First-principles data

Task: estimate the AM05 result for a neutral Pd-on-Sc antisite in MgScPdNi (F-43m) (32-atom cell, from the pure elements) (remark: doubtful: it includes the strain energy of another functional's geometry).
Answer: E_f 0.97 eV